| formula | space group | functional | result |
|---|---|---|---|
| (H3PO)(PI3) | P1 | r²SCAN+D4 | frequency of the softest optical mode at the Brillouin-zone center 31 1/cm; maximum phonon frequency ω_max at the Gamma point (no NAC) 2461 1/cm |
| aluminum metaphosphate | P2_1/c | r²SCAN+rVV10 | frequency of the softest optical mode at the Brillouin-zone center 52 1/cm; ω_max(Γ) with LO–TO splitting 1369 1/cm |
| RbTlO2 | R-3m | r²SCAN | frequency of the softest optical mode at the Brillouin-zone center 72 1/cm; maximum phonon frequency ω_max at the Gamma point (no NAC) 425 1/cm |
| TiCoB | P-62m | r²SCAN | frequency of the softest optical mode at the Brillouin-zone center 213 1/cm; maximum phonon frequency ω_max at the Gamma point (no NAC) 569 1/cm |
| TaI3Br2 | P6_3/mmc | r²SCAN+rVV10 | frequency of the softest optical mode at the Brillouin-zone center -17 1/cm; ω_max(Γ) with LO–TO splitting 261 1/cm |